compound & space group & method & bulk elastic modulus [GPa] & observed \\
\hline
CaBeSi & P4/nmm, no. 129 & r2SCAN meta-GGA & 63 & - \\
Sc2Ge2TeF13 & P21/c, no. 14 & r2SCAN+rVV10 & 60 & - \\
Zn2VO(PO4)2 & I4cm, no. 108 & r2SCAN+U+rVV10 & 76 & - \\
MnSiO3 & C2/c, no. 15 & r2SCAN+U & 93 & bulk modulus 88 GPa (clinopyroxene HP-C2/c, high-pressure phase) \\
Fe4ZnSi3 & Im-3m & DFT (PBEsol) & 250 & - \\
CdSn5Sb2 & I-42m, no. 121 & r2SCAN+rVV10 & 42 & - \\